Computed values

According to PBEsol on HSE06 geometries, As on the Zn site (As_Zn) in ZnO (charge +2, spin 1/2, about C3v symmetry, nucleus: O with 4 Zn at 1.96 to 2.03 Å, 3.1 Å from the atom with the most spin) (remark: this charge is never the stable one) has an isotropic hyperfine interaction with the oxygen-17 nucleus of -10.4 MHz, a ¹⁷O anisotropic HFCC A_aniso (A∥ = A_iso + 2A_aniso) of -2.23 MHz, an oxygen-17 quadrupole coupling constant (QCC) of 0.36 MHz and an atomic spin population (Voronoi partitioning) of 0.016 electrons.